Calculated properties

At the PBEsol level, Cl migration along the coincidence-lattice interface of Rh(111) with Si-terminated 3C-SiC(111) (matched at 4:3 surface cells, rotated by 30°, SiC strained by 0.7% and 0.7%) (remark: the same calculation in r2SCAN missed its lab check; an idealized interface) shows an energy penalty for substitutional occupancy by Cl relative to its most stable state there of 0.00 eV, an energy of the Cl–vacancy pair on the Rh lattice sites above the Cl ground-state configuration there of 0.21 eV and an E(Cl interstitial or interstitialcy) − E(most stable Cl state there) of 1.97 eV. At the r2SCAN level, Cl diffusion along the coincidence-site-lattice interface between Rh(111) and Al-terminated α-Al₂O₃(0001) (matched at 3:1 surface cells, rotated by 30°, Al2O3 strained by -2.2% and -2.2%) (remark: this method missed its lab check; an idealized interface; the cell's two interfaces act on each other across the thin layer) shows an energy penalty for substitutional occupancy by Cl relative to its most stable state there of 0.80 eV and an energy of the Cl–vacancy pair on the Rh lattice sites above the Cl ground-state configuration there of 0.00 eV. According to RPBE, Cl diffusion along the Rh(111)/N-terminated WC-type TaN(0001) coincidence interface (matched at 16:13 surface cells, rotated by 13.9°, TaN strained by 1.5% and 1.5%) (remark: the same calculation in r2SCAN missed its lab check; an idealized interface) has an energy penalty for substitutional occupancy by Cl relative to its most stable state there of 0.23 eV and an energy of the Cl–vacancy pair on the Rh lattice sites above the Cl ground-state configuration there of 0.00 eV.